- ZrAg4 (I4/m), (110) surface, 18.5 Å film: hybrid DFT (HSE06) DOS within ~0.2 eV of EF 0.263 states/eV per atom
- MoAs (molybdenum monoarsenide) (P-6m2), (11-20) face, 8.3 Å thick film: DFT (PBEsol) DOS within ~0.2 eV of EF 0.846 states/eV per atom
- Ta6CrRu (I4/mmm), (1 0 0) face, 6.7 Å thick film: r2SCAN+rVV10 DOS within ~0.2 eV of EF 1.173 states/eV per atom
- Ag3ZnIn8, (111) film, slab thickness of about 11 Å: SG4 (remark: doubtful) DOS within ~0.2 eV of EF 0.433 states/eV per atom
- ZrCo2Al (Fm-3m): hybrid DFT (HSE06) DOS within ~0.2 eV of EF 0.369 states/eV per atom, spin polarisation in the vicinity of the Fermi level 32.71 %, maximum atom-resolved spin moment 1.067 Bohr magnetons
- Au2Cu3In (P-62m), (10-10) face, 8.5 Å thick film: r2SCAN+SOC DOS within ~0.2 eV of EF 0.330 states/eV per atom
- Nb5W4Al (P4/mmm), (1 0 1) face, 9.5 Å thick film: hybrid DFT (HSE06) DOS within ~0.2 eV of EF 0.602 states/eV per atom
- BaPd2Ga (Pmmn): DFT (PBEsol) DOS within ~0.2 eV of EF 0.381 states/eV per atom, isotropic shear modulus μ (Hill approximation) 20.61 GPa, VRH Young's modulus 55.16 GPa, Hill-averaged Poisson ratio 0.338, longitudinal wave speed cL in a polycrystal 3.321 km/s, speed of sound (shear waves, polycrystal) 1.644 km/s
- PtCuZn3 (C2/c): DFT (r2SCAN) DOS within ~0.2 eV of EF 0.289 states/eV per atom
- WCrFeAl (F-43m), (1 1 0) face, 6.2 Å thick film: hybrid DFT (HSE06) DOS within ~0.2 eV of EF 0.309 states/eV per atom, spin polarisation in the vicinity of the Fermi level 6.85 %, maximum atom-resolved spin moment 3.458 Bohr magnetons
- BaCu2Si (P63/mmc), (10-10) face, 3.6 Å thick film: MGGAC (remark: doubtful) DOS within ~0.2 eV of EF 0.391 states/eV per atom
- As (arsenic) (P-3m1), sheet, 4-layer slab: LDA+SOC DOS within ~0.2 eV of EF 0.110 states/eV per atom
- LuZn2 (Imma): HISS DOS within ~0.2 eV of EF 0.353 states/eV per atom
- Rh2Pd13 (P-1), (1 0 0) face, 9.0 Å thick film: DFT (PBEsol) DOS within ~0.2 eV of EF 1.935 states/eV per atom, spin polarisation in the vicinity of the Fermi level -3.27 %, maximum atom-resolved spin moment 0.491 Bohr magnetons
- Mg6AgAl (I4/mmm), (1 0 0) face, 8.9 Å thick film: DFT (r2SCAN) (remark: doubtful) DOS within ~0.2 eV of EF 0.365 states/eV per atom
- LaAg2Zn (R-3m), (11-20) surface, 11.4 Å film: r2SCAN+D4 DOS within ~0.2 eV of EF 0.779 states/eV per atom
- LaPdSb2 (P4/nmm), (1 0 0) face, 9.0 Å thick film: optB88-vdW DOS within ~0.2 eV of EF 0.692 states/eV per atom
- Mg2Sc2Zr, (001) film, roughly 11 angstroms thick, using the ordered phase's crystallographic axes: DFT (PBEsol) DOS within ~0.2 eV of EF 1.147 states/eV per atom
- Co2ZnSi, (110) film, roughly 11 angstroms thick, using the ordered phase's crystallographic axes: rev-vdW-DF2 DOS within ~0.2 eV of EF 0.734 states/eV per atom
- SrZn (Pnma), (0 0 1) face, 6.2 Å thick film: DFT (PBEsol) (remark: doubtful) DOS within ~0.2 eV of EF 0.724 states/eV per atom
- Rb2OsCl4Br2 (I4/mmm), (1 0 1) face, 11.6 Å thick film: DFT (PBEsol) DOS within ~0.2 eV of EF 0.637 states/eV per atom, spin polarisation in the vicinity of the Fermi level -99.79 %, maximum atom-resolved spin moment 1.306 Bohr magnetons
- YNi4Ga2Al (R-3m): DFT (PBEsol) DOS within ~0.2 eV of EF 0.484 states/eV per atom
- Mn (manganese metal) (Cmcm), (0 1 0) face, 13.7 Å thick film: DFT (r2SCAN) DOS within ~0.2 eV of EF 1.291 states/eV per atom
- TaMo3 (Fm-3m): r2SCAN+SOC DOS within ~0.2 eV of EF 0.479 states/eV per atom, Fermi velocity averaged over the Fermi surface 6.920 10⁵ m/s
- Ti6In2N (Fm-3m): hybrid DFT (HSE06) DOS within ~0.2 eV of EF 1.026 states/eV per atom
- Cu2O (dicopper oxide) (P43212), (1 0 1) face, 3.5 Å thick film: BEEF-vdW DOS within ~0.2 eV of EF 0.671 states/eV per atom
- Y6Ga2Al (P-62m), (10-10) face, 6.7 Å thick film: hybrid DFT (HSE06) DOS within ~0.2 eV of EF 0.875 states/eV per atom
- Hf2CoSn (P21/m), (010) surface, 5.4 Å film: DFT (PBEsol) DOS within ~0.2 eV of EF 0.808 states/eV per atom
- CaAuAs, (11-20) film, about 11 Å thick (on the ordered crystal's own axes), with Sb for the outermost As: rev-vdW-DF2 DOS within ~0.2 eV of EF 0.289 states/eV per atom
- RhSn4 (P4/nbm), (101) surface, 8.5 Å film: DFT (LDA) DOS within ~0.2 eV of EF 0.452 states/eV per atom
- Sc3TiIr4 (P4/mmm): r2SCAN+SOC DOS within ~0.2 eV of EF 0.433 states/eV per atom
- Zr4Ru (I4/m): v2-sregTM DOS within ~0.2 eV of EF 1.116 states/eV per atom